Q: What does r²SCAN+U+rVV10 give for CaPbBi2Mn4Al2O16 in Pm, no. 6?
A: The magnetic moment is 0.00 μ_B/atom.

Task: estimate the hybrid DFT (HSE06) result for Zn2ZrON2 in P6_3mc, no. 186.
Answer: magnetic moment 0.00 μ_B/atom

Task: estimate the DFT (r2SCAN) result for Ni45Ag14Ge16 in P-3 (remark: the magnetic order is undecided).
Answer: magnetic moment 0.02 μ_B/atom

Q: What does DFT (r2SCAN) give for Ca3Au in Pnma?
A: The magnetic moment is 0.00 μ_B/atom.

Q: What does DFT (r2SCAN) give for Zr9Be8PbSi8Bi in P2/m, no. 10?
A: The magnetic moment is 0.00 μ_B/atom.

Task: estimate the DFT (r2SCAN) result for CoFe4Se4 in I4/m, no. 87.
Answer: magnetic moment 0.00 μ_B/atom

Q: What does PBE0 give for Cs2NaYH6 in Fm-3m?
A: The magnetic moment is 0.00 μ_B/atom.

Q: What does DFT (r2SCAN) give for Ag2In7Ga3S16 in R3m, no. 160?
A: The magnetic moment is 0.00 μ_B/atom.